Computed values

## NaCrF6 (R-3), Mn substituting for Cr, 1 in 4
MVS results
DOS within ~0.4 eV of E_F: 0.509 states/eV per atom
spin polarisation near the Fermi level: 99.87 %
total spin magnetic moment of the cell: 5 Bohr magnetons
largest local spin magnetic moment μ_spin: 2.359 Bohr magnetons

## NbW3Mo2C3 (P3m1), Mn substituting for Nb, 1 in 4
GGA-PBEsol results
DOS within ~0.4 eV of E_F: 0.468 states/eV per atom

## tetragonal RhNiAl2 (#123)
GGA-PBEsol results
DOS within ~0.4 eV of E_F: 0.460 states/eV per atom

## CoRuAg3Cu3 (P2/m)
vdW-DF2 results
DOS within ~0.4 eV of E_F: 0.675 states/eV per atom
spin polarisation near the Fermi level: -29.56 %
largest local spin magnetic moment μ_spin: 1.456 Bohr magnetons

## monoclinic Hf2V3Mo2 (#12)
PBEsol+SOC results
DOS within ~0.4 eV of E_F: 1.355 states/eV per atom

## Ba2CuO3 (Immm), Pd substituting for Cu, 1 in 5
r²SCAN results
DOS within ~0.4 eV of E_F: 0.101 states/eV per atom

## Pt11In5 (P2/m), neutral Pt vacancy (site 1 of 7), 32-atom cell
HSE results
DOS within ~0.4 eV of E_F: 0.317 states/eV per atom

## tetragonal Sr8Sb5Te (#82), neutral Sb vacancy (site 2 of 2), 28-atom simulation cell
HSE results
DOS within ~0.4 eV of E_F: 0.101 states/eV per atom

## tetragonal Pt2CuAl (#139)
r²SCAN results
DOS within ~0.4 eV of E_F: 0.241 states/eV per atom

## L1₂-ordered Pt3Ag, Au substitutional on Pt, site fraction 1/24
r²SCAN results
DOS within ~0.4 eV of E_F: 0.802 states/eV per atom

## GaB4P4Sb (Imm2), neutral B vacancy (site 3 of 4), 50-atom cell
optB88-vdW results
DOS within ~0.4 eV of E_F: 0.140 states/eV per atom

## Sr2Ir3PtGa4 (P-4m2), neutral Pt-on-Ir antisite (4-fold site), 30-atom cell
r2SCAN+D3(BJ) results
DOS within ~0.4 eV of E_F: 0.370 states/eV per atom

## Ti17CuAg9 (I4mm)
r2SCAN+D3(BJ)+SOC results
DOS within ~0.4 eV of E_F: 0.714 states/eV per atom

## trigonal Mg3Y3IrAgCu (#143), neutral Ag-on-Mg antisite defect, 27-atom simulation cell
GGA-PBEsol results
DOS within ~0.4 eV of E_F: 0.739 states/eV per atom

## tetragonal ZrPd6Zn (#123), neutral Zn vacancy, 32-atom simulation cell
optPBE-vdW results
DOS within ~0.4 eV of E_F: 0.706 states/eV per atom

## orthorhombic Mg4YAg (#51), Zn substitutional on Mg (next to 2 Ag, 8 Mg and 2 Y), site fraction 1/16
AM05 results
DOS within ~0.4 eV of E_F: 0.498 states/eV per atom

## TaRu2RhAl2 (P4mm), neutral Ta vacancy (8-fold site), 48-atom cell
GAM results
DOS within ~0.4 eV of E_F: 0.701 states/eV per atom

## orthorhombic TaPt2Ni (#59), Nb substitutional on Ta, site fraction 1/8
GGA-PBEsol results
DOS within ~0.4 eV of E_F: 0.555 states/eV per atom

## tetragonal MgRh4In3 (#139), neutral Mg-on-In antisite defect (site 1 of 2), 32-atom simulation cell
r2SCAN+SOC results
DOS within ~0.4 eV of E_F: 0.253 states/eV per atom

## orthorhombic Sr5Ag2In (#69)
HSE results
DOS within ~0.4 eV of E_F: 0.630 states/eV per atom

## trigonal TiMo3S2Te6 (#156), Bi substitutional on Te (site 1 of 6), site fraction 1/24
r²SCAN results
DOS within ~0.4 eV of E_F: 0.272 states/eV per atom

## tetragonal Y5PdAl4 (#123)
r2SCAN-L results
DOS within ~0.4 eV of E_F: 0.494 states/eV per atom

## WMoGe2Si2 (Amm2), Zr substituting for W, 1 in 6
GGA-PBEsol results
DOS within ~0.4 eV of E_F: 0.252 states/eV per atom

## VCr2AlB4 (Pmmm), W substituting for V, 1 in 4
HSE results
DOS within ~0.4 eV of E_F: 0.248 states/eV per atom

## monoclinic Hf4SiC2 (#11), neutral Si vacancy, 28-atom simulation cell
r2SCAN+SOC results
DOS within ~0.4 eV of E_F: 0.435 states/eV per atom

## hexagonal TaNbMo4P6 (#187), As substitutional on P (next to 3 Mo and 3 Ta), site fraction 1/18
optB88-vdW results
DOS within ~0.4 eV of E_F: 0.455 states/eV per atom

## rhombohedral LaCuO3, Y substitutional on La, site fraction 1/8
optB88-vdW results
DOS within ~0.4 eV of E_F: 0.251 states/eV per atom

## Ta2Co (I4/mcm), Fe substituting for Co, 1 in 8
r²SCAN results
DOS within ~0.4 eV of E_F: 0.900 states/eV per atom

## trigonal HfPt4Se10 (#164), neutral Pt self-interstitial, 45-atom simulation cell
rVV10 results
DOS within ~0.4 eV of E_F: 0.248 states/eV per atom

## orthorhombic plumbic oxide (PbO2) (#62), Si substitutional on O (4-fold site), site fraction 1/16
r²SCAN results
remark: doubtful: the average over energy may be far from the value at the Fermi level itself, and can even change the other way
DOS within ~0.4 eV of E_F: 0.099 states/eV per atom

## cubic Au3In (#221)
HSEsol results
remark: doubtful
DOS within ~0.4 eV of E_F: 0.292 states/eV per atom

## Ca3RuFe2O9 (P-3m1)
HSE results
DOS within ~0.4 eV of E_F: 0.086 states/eV per atom
spin polarisation near the Fermi level: 48.66 %
largest local spin magnetic moment μ_spin: 3.825 Bohr magnetons